compound, symmetry, system, functional, remark, result
Ge, Fd-3m, "interstitial K atom at a coherent twin interface on the (111) plane, charge q = +1, vs. its ground-state bulk site", PBEsol on rescaled r2SCAN geometries (VASP), not checked against measurements, "site energy (0.0 Å from the fault's middle, beside 6 Ge) -1.161 eV"
Si, P6₃/mmc, "Ga-on-Si substitutional defect at the (0001)-plane I3 (T2) SF, -1 charge state, referenced to the corresponding site in the bulk", HSE06 on r2SCAN geometries (VASP), not checked against measurements, "site energy (1.2 Å from the fault's middle, in hexagonal stacking) 0.009 eV; site energy (2.0 Å from the fault's middle, in cubic stacking) 0.031 eV; site energy (5.1 Å from the fault's middle, in hexagonal stacking) 0.009 eV"
SiC, P6₃mc, "lead occupying the silicon site at a single Shockley fault with (3,1) stacking on the (0001) plane, 4H structure, stacking in Zhdanov notation toward the Si-polar face, net charge 0, ΔE = E(site) − E(bulk h site)", r2SCAN (VASP), not checked against measurements, "site energy (0.9 Å from the fault's middle towards the anion face, in cubic stacking) 0.056 eV; site energy (1.6 Å from the fault's middle towards the cation face, in hexagonal stacking) 0.001 eV; site energy (3.5 Å from the fault's middle towards the anion face, in cubic stacking) 0.084 eV; site energy (4.1 Å from the fault's middle towards the cation face, in hexagonal stacking) 0.028 eV; site energy (13.5 Å from the fault's middle towards the anion face, in cubic stacking) 0.092 eV"
GaAs, F-43m, "Mg on Ga's site at the antiphase boundary on (110), after sliding sideways from the ideal structure, charge -1, relative to its site in the bulk", r2SCAN (VASP), not checked against measurements; the reference site may not be converged, "site energy (0.9 Å from the fault's middle, beside 1 Ga and 3 As) 0.634 eV; site energy (3.0 Å from the fault's middle, beside 4 As) -0.093 eV; site energy (5.0 Å from the fault's middle, beside 4 As) 0.019 eV; site energy (7.0 Å from the fault's middle, beside 4 As) -0.050 eV"
Al, Fm-3m, "substitutional Nb solute on the Al site at a coherent (111) twin boundary, vs. its position in the bulk host", RPBE on rescaled r2SCAN geometries (VASP), not checked against measurements; the reference site may not be converged, "site energy (0.0 Å from the fault's middle, in hexagonal stacking) -0.054 eV; site energy (2.3 Å from the fault's middle, in cubic stacking) 0.152 eV"